Simulation summary

Compound; Space group; System; Method; Remark; Result
FeTa₂O₆(010) surface; C2/m; 7.5 Å slab; SOGGA; doubtful: it includes the strain energy of another functional's geometry; E_surf 0.9 J m⁻²
MgH6Cu3O6Cl2; P-3m1; -; r2SCAN+D4; -; "calculated largest energy gap near the Fermi level 1.697 eV; calculated energy of the lowest unoccupied state relative to the highest occupied state 1.255 eV"